Calculated properties

## Ba2HfS4 (space group No. 11), neutral antisite Hf on the Ba sublattice (6-fold site), 28-atom cell, from the pure elements
SevenNet-0 (machine-learned potential) results
E_f: 2.09 eV

## CoPt5Ni4 (space group P4/mmm), (110) surface, 3.8 Å film
GGA-PBEsol results
average nearest-neighbor distance: 2.501 Å
extent of the slab's atomic coordinates along the surface normal: 1.866 Å
smallest interatomic separation: 2.430 Å

## YRuZn2 (space group No. 139), neutral vacancy on the Ru sublattice, 32-atom cell
optPBE-vdW results
density of states within about 0.4 eV of the Fermi energy: 0.414 states/eV per atom

## Zr3Fe2Ir (space group No. 123), Cu-on-Ir substitution, 1 in 4
r²SCAN results
density of states within about 0.4 eV of the Fermi energy: 0.619 states/eV per atom
spin polarisation in the vicinity of the Fermi level: 10.79 %
net magnetic moment of the simulation cell (spin only): 4.089 μB
largest local magnetic moment (spin contribution): 1.434 μB

## HfSnSe4 (space group P21/m), sheet, 2 layers
rev-vdW-DF2 results
calculated band gap: 0.54 eV

## infinite-layer SrCuO2, Sc-on-Sr substitution, 1 in 8
optB88-vdW results
density of states within about 0.4 eV of the Fermi energy: 0.178 states/eV per atom

## Ru2Pt2NiAl5 (space group No. 123)
PBEsol+DMFT results
maximum long-time d-shell magnetic moment in the paramagnetic phase: 0.072 μB
maximum equal-time d-shell moment: 1.359 μB

## Zr3Ti2Zn (space group No. 123)
HSE results
calculated band gap: 0.00 eV